At the r²SCAN+rVV10 level, the reaction APTES → C9H22NO3Si* + H* (by N-H scission, opening one of the surface's Si-O bonds; APTES = (3-aminopropyl)triethoxysilane) on amorphous SiO2 with 4.1 OH per nm² (1.45 nm² cell) (remark: one patch of a glass that a learned potential made; the slab has a lower form) shows a Bader charge of the reacting Si atom at the transition state of 3.32 e, a Bader charge of the reacting O atom at the transition state of -1.54 e, a Bader charge of the reacting N atom at the transition state of -1.50 e and a Bader charge of the reacting H atom at the transition state of 0.54 e.